DFT results

[RPBE//rev-vdW-DF2] HCO adsorbed on Mo(110) precovered with 2.3 (Cp) per nm², 1.75 nm² cell (remark: the same calculation in rev-vdW-DF2 missed its lab check on clean surfaces): formation energy (against CH4(g), H2O(g) and H2(g)) = 1.27 eV
[DD-RSH-CAM] ZrHfO₄ (Cmmm), yttrium atom occupying a zirconium lattice site (Y_Zr) (remark: a lower state may be missing; a further charge may be stable; this method missed its lab check): lowest stable charge = -1 e
[ωB97M-V//r2SCAN+rVV10] bare α-quartz SiO2(0001), closed by siloxane bridges, reaction HfCl4 → HfCl3* + Cl* (dissociative adsorption), 1.44 nm² cell (remark: r2SCAN+rVV10 missed its lab check on barriers; a lower path may exist; may be largely strain; the saddle may be that of another motion): activation barrier (from the adsorbed state) = 3.98 eV, transition-state energy (relative to the separated reactants) = 3.53 eV, reverse barrier = 0.52 eV, overall barrier (largest rise from any state to a later one) = 3.98 eV
[rev-vdW-DF2] TiBr₄ adsorbed on the Si-terminated TiSi(210) surface (b < c < a): zero-point energy change on adsorption = 0.01 eV, net Bader charge on the adsorbate = -0.88 e, work function change on adsorption (one adsorbate per 0.97 nm²) = 0.37 eV, highest harmonic wavenumber of the adsorbate = 269 cm-1
[rev-vdW-DF2//r2SCAN+rVV10] adsorbate-free InN(101̄0), reaction SiH4(g) → SiH3* + H* (dissociative adsorption; SiH3 goes to the N atom and H to the In atom) at two bonded surface atoms (bare In and bare N), surface cell area 1.61 nm² (remark: r2SCAN+rVV10 missed its lab check on barriers): activation barrier (from the adsorbed state) = 0.23 eV, transition-state energy (relative to the separated reactants) = -0.14 eV, reverse barrier = 2.18 eV, overall barrier (largest rise from any state to a later one) = 0.23 eV
[r²SCAN] ZrN (Fm3̄m), free-standing wire, 0.62 nm across and running along [111],, 20 atoms per unit cell, composition Zr₁₀N₁₀: share of the bulk's bonds lost in the ideal cut (bonds of up to 2.75 Å) = 37 %, share of undercoordinated atoms in the ideal cut = 80 %
[PBEsol on HSE06 geometries] theta-Al₂O₃, vacant aluminum site (Va_Al), charge -1, spin 1, on the Al site with 4 O at a mean 1.77 Å, about C2h symmetry, nucleus: Al with 4 O at 1.75 to 1.80 Å, 3.12 Å from the atom with the most spin, mean of 4 alike (remark: the isotropic part lacks core polarization): isotropic ²⁷Al hyperfine coupling a = -0.66 MHz, axial ²⁷Al hyperfine coupling b (A∥ = a + 2b) = 0.25 MHz
[r2SCAN + spin-orbit coupling + Boltzmann transport with a constant mean free path] Nb4N5 (I4/m), r2SCAN structure (remark: the same calculation in r2SCAN missed its lab check; so anisotropic that a polycrystal's value can lie far from the mean): ordinary weak-field Hall coefficient at 295 K (negative if electron-like) (field along a) = -2.41 ×10⁻¹⁰ m³/C, ordinary weak-field Hall coefficient at 295 K (negative if electron-like) (field along c) = -11.5 ×10⁻¹⁰ m³/C, ordinary weak-field Hall coefficient at 295 K (negative if electron-like) (averaged over directions) = -5.43 ×10⁻¹⁰ m³/C
[r²SCAN] amorphous indium zinc oxide with an atomic In:Zn ratio of 5:1, O atom (bonded to 4 In; 3.85 Å from the defect) at interstitial H (charge -1; as a hydroxyl; nearest metals In at 2.6 Å, In at 2.7 Å, In at 2.8 Å, In at 2.9 Å and In at 2.9 Å) (remark: not checked against measurements; a learned potential made the glass; it may ionize in a larger cell; metals trap two of the electrons, and in HSE06 such forms are almost never as stable as charge +1; includes a lasting rearrangement of the glass; without the cell's charged background, about 0.2 eV higher per unit of positive charge; with the core hole its sign may differ): initial-state O 1s binding-energy shift (relative to its element's mean in the defect-free film) = -0.06 eV, initial-state O 1s binding-energy shift (relative to the same atom without the defect) = 0.05 eV
[r²SCAN] monoclinic HfO2 (P21/c), Fe on Hf's site, net spin 6 μB at charge +2 and 5 μB at charge +1 (remark: the same atoms are lower as another defect; the spin is unsure; one charge would lose its carrier to a band; such values missed their lab check): effective phonon energy (charge +2, along the +2/+1 configuration coordinate) = 22 meV, relaxation energy (charge +1, from the geometry of charge +2) = 0.69 eV, Huang Rhys factor (charge +1, from the geometry of charge +2) = 17, effective phonon energy (charge +1, along the +2/+1 configuration coordinate) = 29 meV, emission width at 0 K (electron capture at charge +2) = 0.41 eV
[harmonic transition-state theory on RPBE//rev-vdW-DF2] surface reaction Al(C₂H₅)₂(ads) + CuI(ads) → Al(C₂H₅)₂I(ads) + Cu(ads) on Al-terminated θ-CuAl₂(001) (remark: the surface itself rearranges): log10 of the backward rate constant in s⁻¹ (300 °C, per site at unit coverages) = 5.6
[GGA-PBEsol] layered hexagonal (held flat) AlN with B on 16.7% of the cation sites, clamped to the wurtzite phase's (0001) plane at +1% biaxial strain, one quasi-random Al40B8N48 cell (remark: not checked against measurements): energy relative to the wurtzite film = 312.5 meV per formula unit
[r²SCAN] TiRu (Pm3̄m), neutral vacant titanium site (Va_Ti), referenced to elemental Ti (remark: not checked against measurements): defect formation energy = 3.9 eV
[scalar-relativistic CCSD(T)] isolated neutral Mg–Cu atom pair, state: lowest found, energy reference: free atoms (remark: not checked against measurements): interaction energy (1 Å apart) = 53.83 eV, interaction energy (1.1 Å apart) = 33.55 eV, interaction energy (1.2 Å apart) = 21.45 eV, interaction energy (1.3 Å apart) = 13.99 eV, interaction energy (1.4 Å apart) = 9.201 eV, interaction energy (1.5 Å apart) = 6.003 eV
[HSE06+rVV10 on r2SCAN+rVV10 geometries] one Na atom on free-standing monolayer 1H-MoS2 with Nb in place of one Mo (remark: not checked against measurements): barrier to pass through the sheet from where it lands = 9.21 eV
[HSE06 on r2SCAN geometries] amorphous phase of In-Ga-Zn-O with 3:1:2 cation stoichiometry, O atom (bonded to 2 In and 2 Zn; 2.81 Å from the defect) at an O vacancy holding two H (charge 0; as two H on metals; the missing O was bonded to 1 In, 1 Ga and 2 Zn; nearest metals Zn at 1.9 Å, Ga at 1.9 Å, Zn at 2.2 Å, In at 2.8 Å and Ga at 3.4 Å) (remark: such values missed their lab check; a learned potential made the glass): quadrupole coupling C_Q of ¹⁷O = -1.31 MHz
[HSE06 ΔSCF] HfSiO4 on Si(001), O atom (bonded to 2 Si at 1.64 to 1.65 Å with an angle of 141°; 4.1 Å from the defect's centre; 0.1 Å into the Si from the interface) at a Si dangling bond (backed by three Si) (charge 0; spin moment 1 μB; 0.7 Å into the Si from the interface) in a stack (remark: atoms' shifts narrowly missed their lab check; one small model of the interface; the mean of any spin-split line; includes this model's interface dipole): core-level O 1s binding-energy shift (relative to the mean line inside the amorphous HfSiO4 without the defect) = -0.44 eV
[r²SCAN] Mo/Si-terminated A15 Mo3Si(100) with a flat, clean surface, primitive surface cell: relaxation of the top interlayer spacing (negative if it contracts) = -30.4 %
[HSE06-D3//r2SCAN+rVV10] otherwise bare InP(110) slab with adsorbed methanol, undissociated, 0.68 molecules/nm² (remark: the same calculation in r2SCAN+rVV10 missed its lab check): adsorption energy (negative if bound) = -0.99 eV
[LAK on r2SCAN geometries] amorphous Ga-Zn oxide (Ga:Zn = 5:1), H atom (neighbours Ga at 1.62 Å (which has 3 O), Ga at 1.95 Å (3 O); nearest O at 2.70 and 2.72 Å) at an O vacancy holding one H (charge 0; as H on metal; the missing O was bonded to 3 Ga; nearest metals Ga at 1.7 Å, Ga at 2.2 Å, Ga at 2.3 Å, Zn at 3.2 Å and Ga at 3.5 Å) (remark: not checked against measurements; a learned potential made the glass; this form is never the stable one in HSE06): isotropic ¹H hyperfine coupling = 22.5 MHz, principal ¹H hyperfine value (smallest in size) = 9.8 MHz, principal ¹H hyperfine value (middle in size) = 10.3 MHz, principal ¹H hyperfine value (largest in size) = 47.3 MHz
[r2SCAN+rVV10] antipolar o-ZrO₂ (Pbca) with 6.25% of cation sites occupied by In and 6.25% by Ta, fully relaxed, single Zr₂₈In₂Ta₂O₆₄ SQS: volume per cation site = 33.51 Å³
[HSE06 on r2SCAN geometries] amorphous InGaZnO4, O atom (bonded to 1 In, 1 Ga and 1 Zn; 3.22 Å from the defect) at interstitial H (charge +1; as a hydroxyl; nearest metals Zn at 2.4 Å, Ga at 2.5 Å, In at 2.8 Å, In at 2.9 Å and Zn at 2.9 Å) (remark: such values missed their lab check; a learned potential made the glass; includes a lasting rearrangement of the glass): quadrupole coupling C_Q of ¹⁷O = 4.53 MHz
[scalar-relativistic r2SCAN] isolated neutral Ni–Cd atom pair, state: lowest found, energy reference: free atoms (remark: not checked against measurements): interaction energy (1.3 Å apart) = 38.36 eV, interaction energy (1.4 Å apart) = 24.28 eV, interaction energy (1.5 Å apart) = 15.28 eV, interaction energy (1.6 Å apart) = 9.523 eV, interaction energy (1.8 Å apart) = 3.506 eV, interaction energy (2 Å apart) = 0.732 eV
[optB88-vdW on rev-vdW-DF2 geometries] bare W(110), ordered monolayer of the phosphonic acid C6H6F9O3P (R-PO(OH)2 → RPO3H* + ½ H2, R = 1H,1H,2H,2H-perfluorohexyl) (remark: this kind of calculation missed its lab check): packing density with the lowest energy per molecule (out of 2.36, 2.83 and 3.54) = 3.54 molecules/nm²
[transition-state theory on rev-vdW-DF2//r2SCAN+rVV10 (no better than guessing on published processes)] disordered RuO2 layer on Ru(0001), with 3.8 OH per nm² (a model of ruthenium's native oxide) versus amorphous SiO2 with 4.1 OH per nm², initial uptake of MoCl5 after the inhibitor (dimethylamino)trimethylsilane (100 Pa; a layer with a one-molecule gap in each cell wherever it stays), precursor at 10 Pa (remark: this method missed its lab check on sticking probabilities; first steps on ideal surfaces, not a film's selectivity; one patch of a glass that a learned potential made; the limits are for a further step that takes 1 s or no time; the slab has a lower form; this approach missed its lab check on selectivity; uptake on oxidised Ru may be too low): lower limit of log10 of the uptake rate on oxidised Ru over that on SiO2 (250 °C) = 1.3, upper limit of log10 of the uptake rate on oxidised Ru over that on SiO2 (250 °C) = 8.4
[r2SCAN-D4//PBE0-D3(BJ)] gas-phase reaction InMe2(OiPr) + H2O → InMe2(OH) + iPrOH (remark: not checked against measurements; the saddle lies below the separated products; the reactants first form a complex; the barrier from the reactants' complex may be much higher): activation enthalpy at 298 K (one step, from separated reactants) = -68.8 kJ/mol
[HSE06 on r2SCAN geometries] amorphous In2O3, O atom (bonded to 4 In; 2.68 Å from the defect) at interstitial H (charge -1; as H on metal; nearest metals In at 1.8 Å, In at 1.9 Å, In at 3.2 Å, In at 3.3 Å and In at 3.4 Å) (remark: such values missed their lab check; a learned potential made the glass; usually not the lowest form at this charge; includes a lasting rearrangement of the glass; the sign means little, as η is near 1): quadrupole coupling C_Q of ¹⁷O = 1.77 MHz
[r2SCAN-D4/SMD//B3LYP-D4] Ge–Ge bond rupture on H₂O attack in aqueous medium (germanium represented by the cluster Ge(OH)₃–GeH₃), 3 additional explicit water molecules, pure water, associative mechanism (remark: this method missed its lab check; ωB97M-V's barriers for Ge and SiGe are far above those from measured etch rates): Gibbs energy barrier at 25 °C (largest rise from the reactants or any minimum reached first) = 143.3 kJ/mol, log10 of the Eyring rate per bond in s⁻¹ (25 °C, in pure water) = -12.3
[rev-vdW-DF2] the reaction SiCl4* → SiCl3* + Cl* on Si-terminated CoSi2(111): Si-Cl distance in the transition state (breaking bond) = 2.25 Å, magnitude of the transition state's imaginary frequency (rigid slab) = 129 cm-1, net Bader charge on the adsorbate in the transition state = -0.22 e, zero-point correction to the forward barrier = -0.03 eV
[rev-vdW-DF2] solid Ti2(C4H10Se2)Cl8 (C4H10Se2 has SMILES CC[Se][Se]CC), molecular crystal, P3121, Z = 3 (primitive cell): density = 2.192 g/cm³, lattice constant a = 12.083 Å, lattice constant c = 10.701 Å, lowest optical phonon wavenumber at Γ = 12 cm-1
[r2SCAN+rVV10] Si0.5Ge0.5(100)-(2×1), with one H on each dimer atom, etch step (*Si)2(*SiH)GeH + H2O2(g) → (*Si)(*SiH)GeH(OH) + *Si(OH) (H2O2 breaking the Ge-Si back bond), at a site where one Ge atom starts bonded to H at 1.54, Si at 2.40, Si at 2.41, Si at 2.44 Å, 1.22 nm² cell (remark: one random arrangement of the alloy): length of the new Ge-O bond in the product = 1.84 Å, length of the new Si-O bond in the product = 1.65 Å
[LC-ωPBE-D3(BJ)/SMD//B3LYP-D4 with no outer waters and a literature proton hydration energy] the aqueous half-reaction [Cu(C3H4N2)2(H2O)4]²⁺ + e⁻ ⇌ [Cu(C3H4N2)2]⁺ + 4 H2O, ligand, in any protonation state: imidazole (remark: the same calculation in ωB97M-V/SMD missed its lab check; the method's mean absolute error on like measurements is 0.44 V): standard reduction potential vs SHE = 1.02 V